HSE06 hybrid DFT gives Ca₂ZnN₂ [No. 139] a net magnetic moment of 0.00 μB/atom.
DFT (HSE06) gives CuMnF4 [C2/m] (start: HSE06) a band gap of the HSE06 run from which G0W0 starts of 2.96 eV.
r2SCAN+U+rVV10 gives Cs₂MnI₄ [No. 11] a volume of 46.4 Å³/atom.
r2SCAN meta-GGA predicts that BiAl₂AsO₆ [No. 146] has a net magnetic moment of 0.00 μB/atom.